DFT results

| Crystal | Symmetry | Case | Functional | Remark | D(E) averaged from about 0.4 eV below to about 0.4 eV above EF [states/eV per atom] |
|---|---|---|---|---|---|
| InSc | P4/mmm | Zr at the Sc position (Zr_Sc), 1 in every 16 substituted | HSE06 hybrid DFT | - | 0.623 |
| Ba2CuGa7 | Cmm2 | - | HSE12s | doubtful | 0.300 |